Simulation summary

TiMnRuAl (F-43m), (110) surface; r2SCAN+rVV10; work function 4.6 eV
AlSi5B23 (P1); HSE06; computed band gap Eg 1.8 eV